Crystal  Space group  Theory  Remark  Highest polar longitudinal optical phonon frequency [cm⁻¹]
CaAuF4  I4/mcm  r²SCAN and HSE06  -  503
InNa₃O₈P₂  C2/m  r²SCAN  -  1196
Lu₂WO₆ (lutetium tungsten oxide)  P2/c  r²SCAN  -  862
pyrochlore Mn₂O₇Tm₂  -  r²SCAN+U and HSE06  -  721
CeHf₃O₈ (cerium hafnium oxide)  P1  r²SCAN  -  751
BGeLiO₄  I4̄  r²SCAN  -  1095
BrF₅Sn₃  P2₁/c  r²SCAN  -  477
NaMgSb (sodium magnesium antimonide)  P4/nmm  r²SCAN and r²SCAN+rVV10  -  288
WO₃ (tungsten oxide)  Cmcm  r²SCAN  -  1013
delta-Au₂C₄N₄Zn  C2/c  r²SCAN  -  2254
ordered Mg₀.₅Zn₀.₅S  Pna2₁  r²SCAN  -  406
Ba2ErCl7  P21/c  r²SCAN and r²SCAN+rVV10  -  266
ClCu₂H₃O₃  P2₁/m  r²SCAN+rVV10 and HSE06  -  3643
ordered Mg₀.₅Cd₀.₅Te  Pmn2₁  r²SCAN and r²SCAN+rVV10  -  275
hexagonal FeInO₃  -  r²SCAN+U and HSE06  -  661
Ca3IrO6  R-3  r²SCAN and HSE06  -  722
BCaO₄Sc  Pnma  r²SCAN  -  1373
Sr₃Al₂P₄ (strontium aluminum phosphide)  C2/c  r²SCAN  -  429
ordered Cd₀.₈Zn₀.₂Te  R3m  r²SCAN and r²SCAN+rVV10  -  189
alpha-O₅SV  -  r²SCAN+U+rVV10 and HSE06  -  1248
AlNbO₄ (aluminum niobium oxide)  P2/c  r²SCAN  -  875
BBaCuNdO₅  P4bm  r²SCAN and HSE06  -  1329
Ag₂O₄SiZn  Pc  r²SCAN  -  955
Ba₂O₄Si  Pnma  r²SCAN  has imaginary modes  957